Simulation summary

Co2Al (No. 164), V_{Co}⁰ (next to 8 Co), 36-site supercell, μ_Al at the Al-rich limit; r2SCAN (remark: doubtful: it includes the strain energy of another functional's geometry); defect formation energy: 2.0 eV
In6N2As3Sb (No. 156), V_{N}⁰ (site 2 of 2), 36-atom cell, μi = μi(pure element); MACE-MPA-0 (machine-learned potential); defect formation energy: -0.7 eV
Sc2ZnSiO6 (No. 14), V_{Zn}⁰, 40-atom cell, μi = μi(pure element); PBEsol; defect formation energy: 4.8 eV
Ge2Si (No. 8), Si_{Ge}⁰ (next to 4 Ge), 30-site supercell, μ_Ge at the Ge-rich limit; SevenNet-l3i5 (machine-learned potential); defect formation energy: 0.1 eV
HfWTi2O8 (No. 35), Hf_{Ti}⁰ (site 1 of 2), 24-atom cell, μi = μi(pure element); PBEsol (remark: doubtful); defect formation energy: -1.1 eV
SnSSe (P3m1), neutral Se vacancy (site 1 of 3), 36-atom cell, from the pure elements; PET-OMAD-S+D3(BJ) (machine-learned potential); defect formation energy: 1.4 eV
Ga2AlAs3 (No. 4), Ga_{Al}⁰, 24-atom cell, μi = μi(pure element); SevenNet-l3i5 (machine-learned potential); defect formation energy: 0.3 eV
TaMo3 (No. 166), Ta_{Mo}⁰, 32-site supercell, μ_Ta at the Ta-rich limit; SevenNet-l3i5 (machine-learned potential); defect formation energy: -0.4 eV